Calculated properties

| Compound | System | Method | Remark | Ir 4f7/2 XPS peak position on a Fermi-referenced binding-energy scale calibrated with one measured line [eV] | Binding energy offset of the iridium 4f7/2 photoemission peak from the substrate's own peak [eV] |
|---|---|---|---|---|---|
| Ir(111)-(2×2) with 0.25 ML of O in fcc sites | surface Ir atom (bonded to H and 9 Ir; 1.2 Å below the adsorbate-free surface's top heavy atom) beside reacted pyridine (split into C5H4N (on Ir and O) and H (on Ir)), coverage 0.98 per nm² | RPBE ΔSCF on r²SCAN+rVV10 geometries | its lab check passed, but had no case like this; other products may be lower | 60.66 | -0.15 |